According to HSE, Ca on Sn's site in rutile SnO2 in P42/mnm (charge 0, spin 1, about C2v symmetry, nucleus: Sn with 6 O at 1.96 to 2.14 Å, 2.14 Å from the atom with the most spin, mean of 2 alike) (remark: the isotropic part lacks core polarization) has an isotropic component of the tin-119 hyperfine tensor of 57.4 MHz and an axial component b of the tin-119 hyperfine tensor (A∥ = A_iso + 2b) of 2.85 MHz. According to GGA-PBEsol, the band of the C-C stretch of CH bonded to two C and Ir (mixed with the bend of CH bonded to two C and Ir; the lower in wavenumber of 2 such; one mode per cell) at the reacting site after the step RuCp2 → Ru(C5H5)* + C5H5* on O/Ir(111) at θ = 1/4 ML, fcc hollow sites, (2×2) (1.0 nm² per periodic cell) (remark: not checked against measurements; the product may have lower forms) has an infrared band strength per cell for out-of-plane polarisation of 0.1 km/mol. According to r2SCAN on r2SCAN+rVV10 geometries, an F atom (in F2S; bonded to S; F-S 1.57 Å) of reacted SF6 (split into F2S (on N) and 4 × F (on Si)) on beta-Si3N4 (0001) (clean surface) (coverage = 0.67/nm2) (remark: the surface is metastable, as it has a lower form; other products may be lower) has a net Bader charge of the fluorine atom in the ground state of -0.69 e, a Bader charge on core-ionised F, counting the hole's positive charge of 0.03 e and an adsorbate's uptake of Bader electrons in response to core ionisation (overstates the charge transfer) of 0.52. According to r2SCAN+rVV10, the etch step F2(g) → F (on a further Si and a further Si) + F (on the site's own Si), with the surface's Si-Si parted (the first reaction of F2 near the Si-Si dimer bond of (*Si)2(*SiH)SiH; biaxially strained by +2%) on Si(100)-(2×1), with one H on each dimer atom (1.23 nm² cell) (remark: this method missed its lab check on barriers; another bond may react more easily; no saddle was found) has an activation energy relative to the start of the reaction path of 0.00 eV. According to rev-vdW-DF2, CO on Rh(211) in the presence of 9.4 nm⁻² of preadsorbed CO (slab cell with a surface area of 1.07 nm²) has a q_ads (Bader) of -0.29 e, a work-function difference between the surface with and without the adsorbate of 0.11 eV and a maximum harmonic vibrational wavenumber of the adsorbate of 1749 cm^-1. According to r2SCAN+rVV10, the band of the bend of OH bonded to Si (mixed with the Si-O stretch of OH bonded to Si; 2 modes per cell) at the reacting site after the step O-H* + Si(nPr)Cl3 → O-SiCl3* + C3H8 on α-cristobalite SiO2(101) with 4.9 single silanols per nm² (1.6 nm² cell) (remark: such values missed their lab check in r2SCAN+rVV10; the product may have lower forms) has an intensity-weighted average harmonic wavenumber of 868 cm^-1. According to G0W0@ωB97X-D3(BJ)//ωB97X-D3(BJ), gaseous Cu(acac)(PH3) (name: (acetylacetonato)(phosphine)copper) (remark: not checked against measurements) has a negative of the energy of occupied level 7 relative to vacuum, counted from the highest, degenerate levels grouped of 10.4 eV, a negative of the energy of occupied level 8 relative to vacuum, counted from the highest, degenerate levels grouped of 11.8 eV, a negative of the energy of occupied level 9 relative to vacuum, counted from the highest, degenerate levels grouped of 12.5 eV, a negative of the energy of occupied level 10 relative to vacuum, counted from the highest, degenerate levels grouped of 12.6 eV, a negative of the energy of occupied level 11 relative to vacuum, counted from the highest, degenerate levels grouped of 13.3 eV and a negative of the energy of occupied level 12 relative to vacuum, counted from the highest, degenerate levels grouped of 13.9 eV. At the RPBE on r2SCAN geometries level, vacancy-assisted Mn migration in hexagonal osmium in P6_3/mmc (on the Os sublattice, in a pair with one Os vacancy) (remark: the same calculation in r2SCAN missed its lab check on differences between solutes) shows a diffusion activation energy at the equilibrium vacancy concentration of 5.82 eV and an activation energy of diffusion at a fixed vacancy concentration of 2.75 eV. According to r2SCAN+rVV10 with HSE06 band edges, interstitial As in MgZnSe2 in P-4m2 (an ordered alloy) (remark: a lower state may be missing; the host's gap may be too narrow) has a charge-state transition level (1+/0) referenced to the VBM of 1.55 eV, a charge-state transition level (1+/0) under the CBM of 1.39 eV, a charge-state transition level (0/1−) referenced to the VBM of 1.98 eV and a charge-state transition level (0/1−) under the CBM of 0.96 eV. At the LAK on r2SCAN geometries level, an O atom (bonded to 3 In and 1 Zn at 2.02 to 2.22 Å) in amorphous In-Zn oxide (In:Zn = 2:1) (defect-free, quenched sample 5) (remark: such values missed their lab check; a learned potential made the glass; the sign means little, as η is near 1) shows a ¹⁷O C_Q of 1.71 MHz. At the collision-limit rate theory on r2SCAN-D4//ωB97X-D3(BJ) level, the vapor-phase ligand metathesis of TaHCl4 with AlH3 giving TaH2Cl3 and AlH2Cl (remark: not checked against measurements; no saddle was found, and the real rate may be far lower; one step's saddle wasn't found in DFT; the pair may be trapped as a complex) shows an upper bound on log10 k_HPL at 100 °C (k in cm³/molecule/s) of -9.4, an upper bound on log10 k_HPL at 200 °C (k in cm³/molecule/s) of -9.3, an upper bound on log10 k_HPL at 300 °C (k in cm³/molecule/s) of -9.3 and an upper bound on log10 k_HPL at 400 °C (k in cm³/molecule/s) of -9.3. According to HISS, Ni at an interstitial site (Ni_{i}) in monoclinic hafnia in P2_1/c (spin magnetic moments of 0 and 1 μB in charge states +2 and +1, respectively) (remark: this method missed its lab check) has a charge-state transition level (2+/1+) referenced to the VBM of 3.22 eV and a charge-state transition level (2+/1+) under the CBM of 3.35 eV.